First-principles data

crystal, system, method, remark, Arrhenius activation energy of desorption of the gaseous product (250 °C) [eV], log10 of the rate constant of desorption of the gaseous product in s⁻¹ (250 °C)
a-SiO₂ slab with 4.1 surface OH per nm², "reaction [C4H10O3P]* + Ru(chd)(CO)3 → [C4H10O3P]Ru(chd)(CO)2* + CO (Ru(chd)(CO)3 = tricarbonyl(1,3-cyclohexadiene)ruthenium) at a full inhibitor layer of butylphosphonic acid (bound by BuPO3H2 + OH* → PC4H10O3* + H2O; 3.4 per nm²), less one molecule per cell,, 1.45 nm² supercell, gas pressure 10 Pa", transition-state theory on ωB97M-V//r2SCAN+rVV10, not checked against measurements; one patch of a glass that a learned potential made; the slab has a lower form; with estimated vibrations, 0.18, 11.7
"OH/NH-covered β-Si₃N₄(0001), with 6.0 OH nm⁻² and 6.0 NH nm⁻²", "reaction O-H* + Ru(EtCp)2 → O-Ru(EtCp)* + EtCpH (Ru(EtCp)2 = bis(ethylcyclopentadienyl)ruthenium), 1.50 nm² supercell, gas pressure 10 Pa", transition-state theory on optB88-vdW//r2SCAN+rVV10, not checked against measurements; the slab has a lower form, 1.25, 7.6